DFT (r2SCAN) predicts that Zr2Bi4AgLi3O8Se4 (C222) has a mean distance from Ag to its 8 nearest neighbours of 2.660 Å.